DFT results

crystal & system & theory & Co–N(ring) Wiberg bond index & WBI(Co–OH₂) \\
\hline
aqueous [Co(C3H4N2)3(H2O)3]²⁺ & octahedral, quartet, ligand bound by 3 ring N, protonated at ring N ×3; ligand, in any protonation state: imidazole & ωB97M-V/SMD//B3LYP-D4 with no outer waters & 0.22 & 0.12 \\